DFT results

crystal	space group	theory	result
CaLaSe2	I41/amd	r²SCAN	lattice constant a 6.031 Å; lattice constant c 12.04 Å
TaNbCSe2	P3m1, trigonal	r2SCAN+D3(BJ)	lattice constant a 3.319 Å; lattice constant c 9.006 Å; density 8.579 g/cm³; mean distance to the nearest neighbour 2.385 Å; mean spacing of the layers 9.007 Å